Calculated properties

We ran r²SCAN on Mn4Ir2Pd4Si in I4mm, No. 107 and found that its bulk modulus is 167 GPa.
When the Hf9Zn7 (210) surface in Pm-3m, No. 221 is calculated with r²SCAN, the surface energy is 2.0 J/m².
We ran r²SCAN+U+rVV10 on Tl2Mn2(SO4)3 langbeinite and found that its bulk modulus is 54 GPa.
When the Mn2HgGa (103) surface in P4/mmm, No. 123 is calculated with r²SCAN, the work function is 4.3 eV.
We ran r²SCAN+rVV10 on CuMgNiCoSe4 in Cmm2, No. 35 and found that its theoretical band gap is 0.0 eV.
When CaPd2O2(SeO4) in Pnma is calculated with r²SCAN, the formation energy is -1.1 eV per atom.
When Fe3B in P4_2/n, No. 86 is calculated with r²SCAN, the shear modulus is 105 GPa and the Young's modulus is 270 GPa. Experiment gives Fe3B (amorphous) a Young's modulus of 178 GPa.
We ran r²SCAN+rVV10 on NbCo3P2 in P2_1/m, No. 11 and found that its density is 7.91 g/cm³, its energy above competing phases is -3 meV/atom, its cohesive energy is 5.51 eV/atom and its states at Fermi level is 0.38 per eV per atom.